PET-OMat-S (machine-learned potential) gives InAuK2I6 (P4/mmm, No. 123) a bulk modulus K of 20 GPa.

r²SCAN gives W2CdZnO8 (P2, No. 3) ([100] axis strained by +1.6%, remaining dimensions unchanged) (remark: doubtful) an orientationally averaged effective hole mass (harmonic average) of 1.718 m_e.

PBE+D3(BJ) gives TaScSb2Cl2 (P2/m, No. 10) (external pressure of 2 GPa) a calculated band gap of 0.00 eV.

SevenNet-0 (machine-learned potential) gives Na3ClI2 (P-3m1, No. 164) (remark: without LO-TO splitting) an ω_max(Γ) of 167 1/cm.